BaPbZr2O6 [Pmm2], ε_[001] = +1.5%, uniaxial; DFT (LDA); calculated band gap E_g 3.5 eV
GaB3P4 [P-43m]; revPBE+D3(BJ); calculated min. direct gap 0.393 eV
W2MoCrN4 [Cm], (100)-plane biaxial strain: +0.75%; DFT-PBE (remark: doubtful); density of states within about 0.2 eV of the Fermi energy 0.507 states/eV per atom; strain energy 2.020 meV/atom; mean in-plane normal stress in the tension-positive convention 4.705 GPa
CuCrV2O6 [C2]; PBE+U; maximum local spin moment 2.940 Bohr magnetons
Mg2STe [R3m]; AM05; volume per atom 28 Å³ per atom
Li3SbNi2O6 [C2/c], +0.75% biaxial strain in the (100) plane; DFT-PBE; lattice parameter a 9.938 Å; lattice constant b 9.147 Å; c-axis length 5.303 Å; density 4.943 g/cm³; average distance from each atom to its closest neighbor 2.013 Å; shortest Li nearest-neighbour distance 1.989 Å
CaMgAsI [Pmm2], +3% (001) biaxial strain, out-of-plane dimension fixed; PET-OMat-S+D3(BJ) (machine-learned potential) (remark: without LO-TO splitting); highest optical phonon frequency at Γ 314 cm^-1
La2Ni5B2 [R-3m]; DFT-PBE; volume per atom 14 Å³ per atom